Computed values

Q: What does r²SCAN give for CoNi12Ag3 (space group P4/mmm)?
A: The heat of formation is 0.2 eV per atom.